Computed values

stannite Cu2CdGeSe4 (I-42m), Mg substituting for Ge, 1 in 5 by DFT-PBEsol → calculated electronic gap between occupied and empty levels 0.000 eV
orthorhombic AgCu2PS4 (Pmn21), substitutional carbon on the phosphorus site, 12.5% C by DFT-HSE06 → calculated electronic gap between occupied and empty levels 0.000 eV
La2GeS5 (Pbam), neutral Ge vacancy, 32-atom cell by rVV10 → calculated electronic gap between occupied and empty levels 0.000 eV
MgHg6Te7 (Cm) by DFT-HSE06 → calculated electronic gap between occupied and empty levels 0.147 eV
tetragonal TiS (titanium monosulfide) (I41md) by DFT-r2SCAN → calculated electronic gap between occupied and empty levels 0.000 eV
monoclinic In8P3As2Sb3 (Cm) by DFT-HSE06 → calculated electronic gap between occupied and empty levels 0.023 eV
orthorhombic Ca2CdSbBi (Cmc21) by DFT-PBEsol → calculated electronic gap between occupied and empty levels 0.000 eV
trigonal InGaAlSb3 (P3m1), neutral indium vacancy (site 2 of 2), 36-atom cell by PBEsol0 → calculated electronic gap between occupied and empty levels 0.000 eV
hexagonal barium titanate, substitutional copper on the titanium site (site 1 of 2), 1 in 6 by N12-SX → calculated electronic gap between occupied and empty levels 0.000 eV, total spin moment ms of the cell 1 Bohr magnetons, maximum atom-resolved spin moment 1.045 Bohr magnetons
hexagonal WSi2 (P6222) by MS0 → calculated electronic gap between occupied and empty levels 0.105 eV
thortveitite-type indium germanate (C2/m), substitutional carbon on the oxygen site (site 2 of 3), 4.76% C by DFT-r2SCAN → calculated electronic gap between occupied and empty levels 0.687 eV
monoclinic In2Ga2AsSb3 (Pm), neutral antimony-on-gallium antisite (next to 4 Sb), 32-atom cell by DFT-HSE06 → calculated electronic gap between occupied and empty levels 0.000 eV